| formula | symmetry | functional | volume [Å³ per atom] |
|---|---|---|---|
| Al5 Co4 Ir1 | P4/mmm | r²SCAN | 11.7 |